DFT results

* bare Ru(0001), surface Ru atom (bonded to 9 Ru, and to O of the adsorbate; level with the adsorbate-free surface's top heavy atom) beside intact adsorbed tBuOH, coverage 0.99 per nm²: PBEsol ΔSCF on r2SCAN+rVV10 geometries (remark: its lab check passed, but had no case like this) Ru 3d5/2 core-level binding energy relative to EF (calibrated against one experimental peak) 279.85 eV, XPS chemical shift of Ru 3d5/2 from the substrate component -0.15 eV